1. PbSiGe2 [R3m], neutral Ge vacancy (next to 3 Pb and 1 Si), 28-atom cell: GGA-PBEsol DOS near E_F (about ±0.4 eV) 0.253 states/eV per atom
2. Cu, neutral vacancy (V_Cu), calculated in a cell of 27 atoms: GGA-PBEsol DOS near E_F (about ±0.4 eV) 0.288 states/eV per atom
3. TaMoS2Se2 [P3m1], Cl substituting for Se (next to 3 Mo), 1 in 8: SCAN DOS near E_F (about ±0.4 eV) 0.455 states/eV per atom
4. Th2SiGe [Pmc21], neutral Th vacancy (next to 4 Ge and 3 Si), 32-atom cell: GGA-PBEsol DOS near E_F (about ±0.4 eV) 0.737 states/eV per atom
5. WMoGe2Si2 [P4mm], Ga substituting for Ge (next to 1 Mo, 5 Si and 4 W), 25% Ga: TPSS DOS near E_F (about ±0.4 eV) 0.249 states/eV per atom
6. Hg7Rb2 [No. 164]: SCAN DOS near E_F (about ±0.4 eV) 0.339 states/eV per atom
7. L12 Pd3Fe [Pm-3m], Zn substituting for Fe, 1 in 8: r²SCAN DOS near E_F (about ±0.4 eV) 0.728 states/eV per atom, spin polarization near the Fermi level -37.27 %, net spin magnetization integrated over the cell 31.13 μB, maximum spin magnetic moment on a single atom 3.503 μB
8. B4TaV [No. 71]: GGA-PBE DOS near E_F (about ±0.4 eV) 0.388 states/eV per atom, polycrystalline shear modulus in the Voigt-Reuss-Hill approximation 222.9 GPa, Hill-averaged Young's modulus 532.8 GPa, max. Γ phonon freq. (computed cell) 865.9 cm-1, intraband plasma frequency ω_p (isotropic average) 5.934 eV, product of resistivity and electron mean free path, averaged over directions 7.702 10⁻¹⁶ Ω m²